Computed values

| Formula | Case | Functional | Remark | Quadrupole coupling C_Q of ¹¹⁵In [MHz] |
|---|---|---|---|---|
| amorphous InGaZnO4 of low density (5.53 g/cm³) | In atom (bonded to 6 O at 2.13 to 2.55 Å), defect-free, quenched sample 1 | HSE06 on r2SCAN geometries | such values missed their lab check, which had only other elements; a learned potential made the glass; the sign means little, as η is near 1 | 174 |